- cubic nickel monoaluminide (Pm-3m, #221), step along [011] on the Al-ended (100) surface, unreconstructed, one layer high, from the vicinal (3 -1 1) surface with terraces 6.1 Å wide, third lowest-energy edge termination in PBEsol at midway chemical potentials, whose least coordinated atom is Al with 4 neighbours, with 1 more Al atom per period than the crystal and its terraces would have, for the Al atom with 13 neighbours within 2.98 Å: DFT-PBEsol displacement u⊥ from the bulk lattice site (normal to the vicinal plane, positive outwards) 0.01 Å, average change from bulk in the lengths of bonds to neighboring atoms 0.0 %
- cubic molybdenum (Im-3m, #229), step along [01-1] (that of faces tilted towards (111)) on the (211) surface, vicinal (433), 6.3 Å terraces, step height 1 ML, no reconstruction, Mo site with CN = 13 for r_cut = 3.25 Å: DFT-PBEsol displacement u⊥ from the bulk lattice site (normal to the vicinal plane, positive outwards) 0.09 Å, average change from bulk in the lengths of bonds to neighboring atoms -0.8 %, centre of gravity of the occupied d states referenced to the Fermi energy -2.62 eV